Computed values

An O atom (neighbours Zn at 1.96 Å (which has 4 O), Zn at 2.09 Å (4 O), In at 2.11 Å (5 O), In at 2.30 Å (5 O)) in amorphous InGaZnO4 of low density (5.53 g/cm³) (defect-free, quenched sample 7, 1 eV broadening, energy scale calibrated to ZnO's measured peak) was studied in r²SCAN with a full core hole (remark: not checked against measurements; a learned potential made the glass), where its peak cross-section of the O K-edge absorption (1st of 2 peaks) equals 1.08 Mb and its peak cross-section of the O K-edge absorption (2nd of 2 peaks) equals 0.97 Mb.

gaseous WO2(OtBu)2 (name: bis(tert-butoxo)dioxotungsten) was studied in binary-encounter-Bethe (BEB) theory on G0W0 levels//ωB97X-D3(BJ) (remark: not checked against measurements), where its electron-impact ionization rate coefficient (Maxwellian electrons, kT = 2 eV) equals 4.4e-16 m³/s, its electron-impact ionization rate coefficient (Maxwellian electrons, kT = 3 eV) equals 4.5e-15 m³/s, its electron-impact ionization rate coefficient (Maxwellian electrons, kT = 5 eV) equals 3.5e-14 m³/s and its electron-impact ionization rate coefficient (Maxwellian electrons, kT = 10 eV) equals 2.1e-13 m³/s.

A Zn atom (bonded to 4 O at 1.93 to 1.99 Å) in a-InZnO (In:Zn = 1:5) (undefected host, quenched structure no. 3) was studied in LAK on r²SCAN geometries (remark: such values missed their lab check; a learned potential made the glass), where its quadrupole coupling C_Q of ⁶⁷Zn equals -13.7 MHz.

the decomposition of surface-bound IrH(PF$_3$)$_4$ to surface-bound Ir(PF$_3$)$_4$ and H on Ir(111) with 5.0 coadsorbed P atoms per nm² (in-plane cell area 1.61 nm²) was studied in optB88-vdW//rev-vdW-DF2 (remark: the same calculation in rev-vdW-DF2 missed its lab check on clean surfaces' barriers), where its activation barrier from the adsorbed reactant equals 1.41 eV, its reverse activation barrier from the separately adsorbed products equals 1.77 eV and its energy of the transition state relative to the gas-phase reactant equals 0.60 eV.

Within DFT-r2SCAN, diffusion of the pair of substitutional Sn and a vacancy on Si sites along the coincidence interface of tetragonal MoSi2(110) with Ti-terminated TiN(111) (domain-matched at 4:9 surface unit cells, 0.1° twist, TiN carrying strains of 0.9% and 0.6%) (remark: this method missed its lab check; an idealized interface; may be too low, as the bulk's cell is small) is found to have a segregation energy from the same defect in bulk MoSi2 (negative if bound) of -1.82 eV.

Within LAK on r²SCAN geometries, an O atom (bonded to 1 In, 1 Ga and 1 Zn; to 2 In, 1 Ga and 1 Zn without the defect; 2.78 Å from the defect) at interstitial H (charge -1; as H on metal; nearest metals Zn at 1.6 Å, Ga at 1.8 Å, Ga at 2.6 Å, Ga at 3.2 Å and In at 3.2 Å) in amorphous In-Ga-Zn oxide (In:Ga:Zn = 1:2:1) (remark: such values missed their lab check; a learned potential made the glass; usually not the lowest form at this charge; includes a lasting rearrangement of the glass) is found to have a quadrupole coupling C_Q of ¹⁷O of 3.53 MHz.

the gas-phase addition MoO2(acac)2 + SiH2Cl2 → MoO(SiH2ClO)(acac)2Cl (acac: acetylacetonate) was studied in ωB97X-D3(BJ), where its activation entropy at 298 K and 1 bar (from separated reactants, singlet path) equals -197.5 J/(mol K) and its zero-point contribution to the activation enthalpy (from separated reactants, singlet path) equals 5.1 kJ/mol.

The etch step NF3(g) → F (on 1 W) + NF2 (on 1 O) (NF3 breaking its N-F bond) on clean m-WO$_3$(001) (surface area of 1.08 nm² per cell) was studied in ωB97M-V//r²SCAN+rVV10 (remark: not checked against measurements), where its activation barrier (from the adsorbed state) equals 1.35 eV, its transition-state energy (relative to the separated reactants) equals 0.88 eV, its reverse barrier equals 1.43 eV and its overall barrier (largest rise from any state to a later one) equals 1.35 eV.

The cadmium–calcium complex (CdGa–CaGa) in GaN (charge -1, spin 1/2, about Cs symmetry, nucleus: N with 2 Ga at 1.90 Å, 1 Cd at 2.18 Å and 1 Ca at 2.24 Å, with the most spin) was studied in PBEsol on HSE06 geometries, where its isotropic ¹⁴N hyperfine coupling a equals 14.4 MHz, its axial ¹⁴N hyperfine coupling b (A∥ = a + 2b) equals 22.5 MHz, its quadrupole coupling eQVzz/h of ¹⁴N equals 2.05 MHz and its net spin on the atom (in its Voronoi cell) equals 0.484 electrons.

Within DFT-r2SCAN, substitutional molybdenum on the gallium site (MoGa) in β-Ga$_2$O$_3$ (C2/m, No. 12) (Ga site type: 6 × O at mean 2.00 Å, spin polarization 0 μB at q = +3 and 1 μB at q = +2, metastable minimum used for q = +3) (remark: this method missed its lab check) is found to have a transition level above valence band (+3/+2) of 0.51 eV and a transition level below conduction band (+3/+2) of 2.51 eV.

Substitutional technetium on the titanium site (TcTi) in rutile (TiO$_2$) (overall spin moment 2 μB when the defect charge is +1, 3 μB when it is 0) was studied in r²SCAN + one-dimensional multiphonon theory with HSE06 coupling (remark: depends on the cell's size; the host also self-traps holes; from an extrapolated curve; depends on where the coupling is taken; such values missed their lab check badly, and real capture can be far faster), where its direct multiphonon capture cross-section at 300 K (hole capture at charge 0) equals 6.8e-19 cm².

an N vacancy near the interface of HfO2 on GaN(0001) (6.2 Å into the GaN from interface 2, the N face, (000-1), of GaN against HfO2, total charge +2, reaction: H in the N vacancy → the vacancy + H on a nearby anion) was studied in r²SCAN + transition-state theory with a kT/h prefactor (remark: one path at one site in one model; an end point may not be fully relaxed; a higher saddle may be missing; not checked against measurements), where its log10 of the zero-point-corrected forward rate per second (at 125 °C) equals -14.9 and its log10 of the zero-point-corrected forward rate per second (at 400 °C) equals -3.3.

Within DFT-HSE06, the vacancy–yttrium complex (VN–YAl) in AlN (charge +2, spin 1/2, about Cs symmetry, nucleus: Al with 3 N at 1.82 to 1.85 Å, with the most spin, mean of 2 alike) (remark: the isotropic part lacks core polarization) is found to have a principal ²⁷Al hyperfine value (smallest in size) of 49.0 MHz, a principal ²⁷Al hyperfine value (middle in size) of 49.4 MHz and a principal ²⁷Al hyperfine value (largest in size) of 92.6 MHz.

An O atom (neighbours Ga at 1.86 Å (which has 4 O), Ga at 1.93 Å (5 O), In at 2.28 Å (6 O), In at 2.37 Å (6 O)) in amorphous In-Ga-Zn oxide (In:Ga:Zn = 3:2:1) (defect-free, quenched sample 8) was studied in r²SCAN ΔSCF (remark: not checked against measurements; a learned potential made the glass), where its core-level O 1s binding-energy shift (relative to its element's mean in the defect-free film) equals 0.42 eV.

the reaction MoOCl* → MoO* + Cl* on Si-terminated Mo3Si(110) precovered with 14.8 Si per nm² (1.35 nm² cell) was studied in rev-vdW-DF2 (remark: this method missed its lab check on clean surfaces' barriers; the surface itself rearranges; an adsorbed state may be short-lived; the layer rearranges into a higher form than its reference, and a lower one may exist; the layer has a lower arrangement that the search missed), where its reverse activation barrier from the separately adsorbed products equals 0.27 eV.

Magnesium at an interstitial site (Mg$_\text{i}$) in ordered In$_{0.25}$Al$_{0.75}$As (P$\bar{4}$3m, No. 215) (chemically ordered alloy) was studied in r²SCAN with HSE06 band edges (remark: a further charge may be stable; a lower state may be missing), where its highest stable charge equals 2 e.

An O atom (bonded to 1 In and 2 Ga; 3.51 Å from the defect) (the lower in coupling of 2 such) at an O vacancy (charge +2; the missing O was bonded to 2 In and 1 Ga; nearest metals In at 1.6 Å, Ga at 2.6 Å, In at 2.6 Å, Ga at 3.1 Å and Ga at 3.6 Å) in amorphous In-Ga oxide (In:Ga = 1:2) was studied in DFT-r2SCAN (remark: such values missed their lab check; a learned potential made the glass; includes a lasting rearrangement of the glass), where its quadrupole coupling C_Q of ¹⁷O equals 4.44 MHz and its field-gradient asymmetry η equals 0.24.

Within DD-PBE0 on HSE06 geometries, substitutional tantalum on the silicon site (TaSi) in zinc-blende Si$_{0.5}$Ge$_{0.5}$ (an ordered alloy, charge -1, spin 1, about Td symmetry, nucleus: Si with 4 Ge at 2.39 to 2.40 Å, 7.87 Å from the atom with the most spin, mean of 12 alike) is found to have a net spin on the atom (in its Voronoi cell) of 0.002 electrons.

the gas-phase protolysis TaH3Cp2 + CH3CH2OH → TaH3(CH3CH2O)Cp + CpH was studied in PBE0-D3(BJ)//ωB97X-D3(BJ) (remark: the same calculation in ωB97M-V missed its lab check on transition metals' reaction enthalpies), where its reaction enthalpy at 298 K equals 81.1 kJ/mol.

Within DFT-r2SCAN, an O atom (bonded to 2 In and 1 Zn; 2.81 Å from the defect) at an O vacancy (charge 0; the missing O was bonded to 3 In; nearest metals In at 1.8 Å, In at 1.9 Å, In at 2.2 Å, Zn at 3.4 Å and Zn at 3.5 Å) in a-InZnO (In:Zn = 5:1) (remark: such values missed their lab check; a learned potential made the glass; it may ionize in a larger cell; includes a lasting rearrangement of the glass) is found to have a quadrupole coupling C_Q of ¹⁷O of 4.25 MHz and a field-gradient asymmetry η of 0.39.

The scandium–aluminum complex (ScMg–AlMg) in MgO (charge +1, spin 1/2, about C2v symmetry, nucleus: Al with 6 O at 1.93 to 1.99 Å, part of the defect, 3.02 Å from the atom with the most spin) was studied in DFT-HSE06 (remark: the isotropic part lacks core polarization), where its isotropic ²⁷Al hyperfine coupling a equals 66.3 MHz and its axial ²⁷Al hyperfine coupling b (A∥ = a + 2b) equals 0.55 MHz.

Within RPBE//rev-vdW-DF2, Br transfer from adsorbed MoOBr to the Mo/Si-terminated tetragonal MoSi$_2$(110) surface to give MoO* and Br* is found to have an activation barrier from the adsorbed reactant of 1.78 eV.

Sr on Hf's site next to Y on Zr's site in HfZrO4 (Pc) (polar orthorhombic phase, Hf and Zr in alternate (001) planes, charge -1, atom: Sr with 8 O at 2.34 to 2.92 Å, part of the defect) was studied in PBEsol ΔSCF on r²SCAN geometries (remark: such values missed their lab check, which had only other elements), where its core-level Sr 3d binding-energy shift (relative to Sr on Hf's site at charge -2) equals 1.15 eV.

Within HSE06-D3(BJ)//r²SCAN+rVV10, the reaction GeH3SiH3(g) + H* → SiH3* + GeH4(g) (exchange with a surface group; the molecule's Si atom gives one of its own H atoms to the leaving group, and takes the surface's) at a surface Ge atom on H-covered Ge(001)-2×1 (2.56 nm² cell) (remark: not checked against measurements) is found to have an adsorption energy before reaction (negative if bound) of -0.56 eV, a reaction energy (from the separated reactants to the separated products) of -0.38 eV, a reaction energy (from the separated reactants to the adsorbed products, before desorption) of -0.66 eV and a desorption energy of the gaseous product of 0.28 eV.